DFT results

Within DFT-PBEsol, the vanadium chromium phosphide VCrP [No. 162] is found to have a lowest optical phonon at the zone centre (negative if imaginary) of 84.42 cm⁻¹.